{"compound": "monoclinic NiTi", "system": "(010) facet, 7.9 Å thick film", "method": "EAM (force field)", "surface energy σ [J m-2]": 1.6}